Calculations on tBuOH adsorbed on bare monoclinic ZrO2(-111) (non-dissociative adsorption, θ = 0.75 nm⁻²) with RPBE-D3//r²SCAN+rVV10 (remark: at best metastable, as a reacted form is lower in r2SCAN+rVV10) yield an adsorption energy (negative if bound) of -1.28 eV. Calculations on RuCp2 adsorbed on GaAs(100)-(2×2), ending in As-S pairs (non-dissociative adsorption, θ = 0.78 nm⁻²) with ωB97M-V//r²SCAN+rVV10 (remark: not checked against measurements) yield an adsorption energy (negative if bound) of -0.77 eV.